Task: estimate the GGA-PBEsol result for a neutral Mg vacancy in RbNaMg2Bi2 (space group P4mm) (24-atom cell).
Answer: theoretical highest occupied to lowest unoccupied eigenvalue gap 0.000 eV

Q: What does r²SCAN give for beta-FeB(001) (5.9 Å thick)?
A: The total magnetic moment per atom is 1.09 Bohr magnetons per atom.